Computed values

r²SCAN+rVV10 predicts that rhombohedral tin sesquiselenide (Sn₂Se₃) [R3̄m, no. 166] has a frequency of the lowest Γ-point optical mode (negative values denote imaginary frequencies) of 44.06 1/cm.
DFT (PBEsol) gives orthorhombic B₅N₃PAs [Imm2, no. 44] ([001], [100] shear strain component = +2.25%) a frequency of the lowest Γ-point optical mode (negative values denote imaginary frequencies) of 164.0 1/cm.